DFT-r2SCAN predicts that Li3TbBi2 (No. 164) has an ε2 at 3 eV excluding the intraband (Drude) term of 14 and an ε2 at 5 eV excluding the intraband (Drude) term of 11.
DFT-r2SCAN gives Sc3PdN (No. 221) an ε2 at 3 eV excluding the intraband (Drude) term of 12 and an ε2 at 5 eV excluding the intraband (Drude) term of 6.4.
DFT-r2SCAN predicts that BaMgIn6 (No. 123) has an ε2 at 0.5 eV excluding the intraband (Drude) term of 100, an ε2 at 0.75 eV excluding the intraband (Drude) term of 45, an ε2 at 1 eV excluding the intraband (Drude) term of 31, an ε2 at 1.25 eV excluding the intraband (Drude) term of 27, an ε2 at 1.5 eV excluding the intraband (Drude) term of 27 and an ε2 at 2 eV excluding the intraband (Drude) term of 24.
DFT-r2SCAN gives TiPdZnIn (No. 216) an ε2 at 3 eV excluding the intraband (Drude) term of 23 and an ε2 at 5 eV excluding the intraband (Drude) term of 11.
DFT-r2SCAN gives Ba4RhGa3 (No. 25) an ε2 at 3 eV excluding the intraband (Drude) term of 7.7 and an ε2 at 5 eV excluding the intraband (Drude) term of 4.2.
DFT-r2SCAN predicts that YCo2Sb2 (No. 139) has an ε2 at 3 eV excluding the intraband (Drude) term of 11 and an ε2 at 5 eV excluding the intraband (Drude) term of 8.5.
r2SCAN+rVV10 gives LaBi2Cu2O4Te2 (No. 139) an ε2 at 3 eV excluding the intraband (Drude) term of 4.9 and an ε2 at 5 eV excluding the intraband (Drude) term of 8.0.
DFT-r2SCAN gives Sr3Cu2P4 (No. 12) an ε2 at 3 eV excluding the intraband (Drude) term of 11 and an ε2 at 5 eV excluding the intraband (Drude) term of 6.4.
DFT-r2SCAN predicts that Ga5Al (Cmmm) has an ε2 at 0.5 eV excluding the intraband (Drude) term of 169, an ε2 at 0.75 eV excluding the intraband (Drude) term of 79, an ε2 at 1 eV excluding the intraband (Drude) term of 63, an ε2 at 1.25 eV excluding the intraband (Drude) term of 53, an ε2 at 1.5 eV excluding the intraband (Drude) term of 38 and an ε2 at 2 eV excluding the intraband (Drude) term of 15.
DFT-r2SCAN gives DyTl3 (Pm-3m) an ε2 at 3 eV excluding the intraband (Drude) term of 10 and an ε2 at 5 eV excluding the intraband (Drude) term of 5.9.
DFT-r2SCAN gives Sc5RhPt2 (No. 55) an ε2 at 3 eV excluding the intraband (Drude) term of 13 and an ε2 at 5 eV excluding the intraband (Drude) term of 9.1.
DFT-r2SCAN predicts that SrRhIr2Ga4 (No. 166) has an ε2 at 3 eV excluding the intraband (Drude) term of 12 and an ε2 at 5 eV excluding the intraband (Drude) term of 5.1.
DFT-r2SCAN predicts that Ti4C2BiAs (No. 187) has an ε2 at 3 eV excluding the intraband (Drude) term of 13 and an ε2 at 5 eV excluding the intraband (Drude) term of 13.
DFT-r2SCAN predicts that V3MoB4 (No. 25) has an ε2 at 0.5 eV excluding the intraband (Drude) term of 46, an ε2 at 0.75 eV excluding the intraband (Drude) term of 33, an ε2 at 1 eV excluding the intraband (Drude) term of 32, an ε2 at 1.25 eV excluding the intraband (Drude) term of 36, an ε2 at 1.5 eV excluding the intraband (Drude) term of 30 and an ε2 at 2 eV excluding the intraband (Drude) term of 22.
DFT-r2SCAN predicts that Hf2NiAl8 (No. 123) has an ε2 at 0.5 eV excluding the intraband (Drude) term of 88, an ε2 at 0.75 eV excluding the intraband (Drude) term of 51, an ε2 at 1 eV excluding the intraband (Drude) term of 34, an ε2 at 1.25 eV excluding the intraband (Drude) term of 31, an ε2 at 1.5 eV excluding the intraband (Drude) term of 25 and an ε2 at 2 eV excluding the intraband (Drude) term of 18.
DFT-r2SCAN gives MgGa5 (Cm) an ε2 at 3 eV excluding the intraband (Drude) term of 6.5 and an ε2 at 5 eV excluding the intraband (Drude) term of 1.3.
DFT-r2SCAN predicts that W2Mo3 (I4/mmm) has an ε2 at 0.5 eV excluding the intraband (Drude) term of 19, an ε2 at 0.75 eV excluding the intraband (Drude) term of 23, an ε2 at 1 eV excluding the intraband (Drude) term of 20, an ε2 at 1.25 eV excluding the intraband (Drude) term of 18, an ε2 at 1.5 eV excluding the intraband (Drude) term of 20 and an ε2 at 2 eV excluding the intraband (Drude) term of 28.
DFT-r2SCAN gives V2IrSi (No. 71) an ε2 at 0.5 eV excluding the intraband (Drude) term of 46, an ε2 at 0.75 eV excluding the intraband (Drude) term of 28, an ε2 at 1 eV excluding the intraband (Drude) term of 31, an ε2 at 1.25 eV excluding the intraband (Drude) term of 32, an ε2 at 1.5 eV excluding the intraband (Drude) term of 30 and an ε2 at 2 eV excluding the intraband (Drude) term of 24.
DFT-r2SCAN predicts that Ca2Ir4ZnAs3 (No. 115) has an ε2 at 0.5 eV excluding the intraband (Drude) term of 34, an ε2 at 0.75 eV excluding the intraband (Drude) term of 33, an ε2 at 1 eV excluding the intraband (Drude) term of 34, an ε2 at 1.25 eV excluding the intraband (Drude) term of 31, an ε2 at 1.5 eV excluding the intraband (Drude) term of 21 and an ε2 at 2 eV excluding the intraband (Drude) term of 21.
DFT-r2SCAN gives UAl2 (Fd-3m) an ε2 at 3 eV excluding the intraband (Drude) term of 20 and an ε2 at 5 eV excluding the intraband (Drude) term of 9.1.
DFT-r2SCAN predicts that Mg7Ga2Al2 (P-1) has an ε2 at 3 eV excluding the intraband (Drude) term of 9.0 and an ε2 at 5 eV excluding the intraband (Drude) term of 1.6.
r2SCAN+rVV10 gives BaAg3S3 (No. 176) an ε2 at 0.5 eV excluding the intraband (Drude) term of 13, an ε2 at 0.75 eV excluding the intraband (Drude) term of 10, an ε2 at 1 eV excluding the intraband (Drude) term of 7.3, an ε2 at 1.25 eV excluding the intraband (Drude) term of 2.4, an ε2 at 1.5 eV excluding the intraband (Drude) term of 0.52 and an ε2 at 2 eV excluding the intraband (Drude) term of 0.37.
DFT-r2SCAN predicts that NiPd6Pt (No. 123) has an ε2 at 0.5 eV excluding the intraband (Drude) term of 117, an ε2 at 0.75 eV excluding the intraband (Drude) term of 62, an ε2 at 1 eV excluding the intraband (Drude) term of 46, an ε2 at 1.25 eV excluding the intraband (Drude) term of 37, an ε2 at 1.5 eV excluding the intraband (Drude) term of 31 and an ε2 at 2 eV excluding the intraband (Drude) term of 18.
DFT-r2SCAN predicts that TaNiCuAl (No. 216) has an ε2 at 3 eV excluding the intraband (Drude) term of 13 and an ε2 at 5 eV excluding the intraband (Drude) term of 11.